[r2SCAN+rVV10] Co2Zn [P-3m1, No. 164], (01-13) slab: surface formation energy = 2.23 J m⁻²
[r2SCAN meta-GGA] Ti4CrMnInAl [R3m, No. 160], (01-15) slab: surface formation energy = 1.96 J m⁻²
[r2SCAN meta-GGA] orthorhombic perovskite sodium antimonate, (101) slab (remark: may be polar): surface formation energy = 1.56 J m⁻²
[r2SCAN+U] gallium ferrite [P6_3/mmc, No. 194], (10-10) slab: surface formation energy = 1.10 J m⁻²
[r2SCAN meta-GGA] Cu2RhIrRe2S8 [P-1, No. 2], (01-1) slab: surface formation energy = 0.53 J m⁻²
[r2SCAN meta-GGA] Mg2CoRh5B2 [P4/mbm, No. 127], (110) slab: surface formation energy = 2.09 J m⁻²
[r2SCAN meta-GGA] Mn2FeOs [P4/mmm], (212) surface: surface formation energy = 2.41 J m⁻²
[r2SCAN+rVV10] ordered Mg0.5Zn0.5S [I-42d, No. 122], (103) slab: surface formation energy = 0.86 J m⁻²
[r2SCAN meta-GGA] Co3MoN4 [P-43m, No. 215], (221) slab: surface formation energy = 1.53 J m⁻²
[r2SCAN meta-GGA] orthorhombic barium cerate [Pnma, No. 62], (100) slab: surface formation energy = 0.91 J m⁻²
[r2SCAN+U] SrMn3O4 [Cc, No. 9], (010) slab: surface formation energy = 0.87 J m⁻²
[r2SCAN meta-GGA] AgTeO3 [R3], (10-14) surface (remark: perhaps lowered by a distortion): surface formation energy = 0.16 J m⁻²
[r2SCAN meta-GGA] Mn4PdPt3 [I4/mmm], (101) surface: surface formation energy = 1.71 J m⁻²
[r2SCAN meta-GGA] KNi6O12 [I4/m, No. 87], (100) slab: surface formation energy = 0.75 J m⁻²
[r2SCAN meta-GGA] LaTh2Mn3C6 [Amm2, No. 38], (102) slab: surface formation energy = 1.56 J m⁻²
[r2SCAN meta-GGA] Fe8Al [R-3, No. 148], (3-1-21) slab: surface formation energy = 2.60 J m⁻²